[PBEsol] hydroxylated α-cristobalite SiO2(101) (single silanols, 4.9 OH/nm²), band of the skeletal bend at C bonded to three C and Hf (mixed with the skeletal bend at Hf bonded to six C and two O; skeletal bend at CH bonded to two C and Hf; the lower in wavenumber of 2 such; one mode per cell) at the reacting site after the step O-H* + Hf(MeCp)2Me(OMe) → O-Hf(MeCp)Me(OMe)* + MeCpH, 1.6 nm² cell (remark: such values missed their lab check in r2SCAN+rVV10; the product may have lower forms): harmonic frequency ω = 321 cm-1